Formula & Space group & System & Theory & Result & observed \\
\hline
Li8HfO6 & P63cm & (10-10) surface & DFT-r2SCAN & adsorption energy of whole CH4 in r2SCAN -0.14 eV & - \\
Hf$_2$KSb$_2$O & #127 & - & DFT-r2SCAN & computed band gap 0.00 eV & - \\
LiSnAsTe & I212121 & - & r2SCAN+rVV10 & magnetic moment 0.00 μB/atom & - \\
PdV2O6 & Pbam & no spin & r2SCAN+U+rVV10 & density 4.34 g/cm³ & - \\
Ca$_2$BN$_2$H & #62 & - & DFT-r2SCAN & density 2.39 g/cm³; cohesive energy 4.89 eV/atom & density 2.365 g/cm³ (orthorhombic, calculated from X-ray cell) \\
BeSi$_4$O$_9$ & #39 & - & HSE06 with spin-orbit coupling where it matters, at 300 K & density-of-states mass of the electrons in HSE06 0.52 mₑ & - \\
BeSr$_4$Sb$_2$Te$_2$ & #49 & - & r2SCAN+rVV10 & formation energy -1.40 eV/atom & - \\
smithsonite (ZnCO3) & R-3c & - & r2SCAN+rVV10 & computed band gap 4.37 eV & - \\